First-principles data

[PET-MAD-S 1.6 (machine-learned potential)] tetragonal ordered MgIn0.5Ga0.5 in No. 123, neutral V_Ga, relative to the pure elements, supercell of 32 atoms: energy of formation = 0.57 eV
[DFT-PBEsol] orthorhombic AgCsSe3U in No. 63, (110) surface, 12.1 Å slab: vacuum work function = 3.79 eV
[DFT-HSE06] trigonal CMn6N2 in No. 162, (11-20) surface, 9.4 Å slab: total magnetic moment per atom = 2.06 μB/atom
[DFT-HSE06] triclinic ordered Si0.625Ge0.375N2 in No. 2: volume per atom = 7.6 Å3/atom